Formula, Space group, measured, Method, Total magnetic moment per atom [Bohr magnetons per atom]
BaCr2O12Se4, "P-1, no. 2", -, r2SCAN+U, 0.00
BiTaTi, "P4/nmm, no. 129", -, r2SCAN+rVV10, 0.00
C4H16ClN8NpO6, "C2/c, no. 15", -, r2SCAN+rVV10, 0.06
Ac3Ga5InO14, "P321, no. 150", -, r²SCAN, 0.04
AlMnTa6, "Pm-3, no. 200", -, r²SCAN, 0.08
Ni4Pt3V2, "C2/m, no. 12", -, r²SCAN, 0.00
Br8Cs3Rb3V, "R-3m, no. 166", -, r2SCAN+U+rVV10, 0.20
CuGdOTe, "P4/nmm, no. 129", -, r²SCAN, 0.00
Ag3Au6Ti, "P21/m, no. 11", -, r²SCAN, 0.00
C2GeMn4Si, "P-6m2, no. 187", -, r²SCAN, 0.00
Hf2RuV2, "I4/mmm, no. 139", -, r²SCAN, 0.00
CdCuF6K, "Imma, no. 74", -, r²SCAN, 0.00
Cu2F9NiTl3, "P-3m1, no. 164", -, r2SCAN+U, 0.00
TiPtSi, P-62m, -, r²SCAN, 0.00
InLaY, "I4mm, no. 107", -, r²SCAN, 0.00
Ca5Mn8O24Sr3, "P4/mmm, no. 123", -, r2SCAN+U, 0.00
CsNiNp2S4, "Cmcm, no. 63", -, r²SCAN, 0.88
Fe2MgO4, "C2/m, no. 12", "Fe2MgO4 (spinel, Fd-3m): saturation moment per atom 0.157 μB (extrapolated to 0 K)", r2SCAN+U, 0.00
CaFeSc3, "Pm-3m, no. 221", -, r²SCAN, 0.03
CeIIr, "P-3m1, no. 164", -, r2SCAN+rVV10, 0.00
NpRb3S6Sc2, "C2/m, no. 12", -, r2SCAN+rVV10, 0.00
CoGa3, "Pnma, no. 62", -, r²SCAN, 0.00
BaTi8O16, P-1, -, r2SCAN+U, 0.00
CaLa2Mg, "P4mm, no. 99", -, r²SCAN, 0.00
BrCl2Ru, "Ama2, no. 40", -, r2SCAN+rVV10, 0.09
CoHfSi2Zr, "C2/m, no. 12", -, r²SCAN, 0.00
Ge3La3Zn2, "Cmcm, no. 63", -, r²SCAN, 0.11
TiNbNi14, P4/mmm, -, r²SCAN, 0.34
Cr5S8Tl, "C2/m, no. 12", -, r²SCAN, 0.00
FeMnO6Sb, "P42nm, no. 102", -, r2SCAN+U, 0.00
CoIrPt6, "I4/mmm, no. 139", -, r²SCAN, 0.00
Br5PuSn, "P21/m, no. 11", -, r2SCAN+rVV10, 0.71